Computed values

r2SCAN's bands and phonons, by Fröhlich's formula predicts that CuGaSeS [#24] has a dimensionless Fröhlich carrier–phonon coupling (greater of αe and αh, r²SCAN phonons) of 0.4. r2SCAN's bands and phonons, by Fröhlich's formula predicts that SrSi₇P₁₀ [#1] has a dimensionless Fröhlich carrier–phonon coupling (greater of αe and αh, r²SCAN phonons) of 1.5.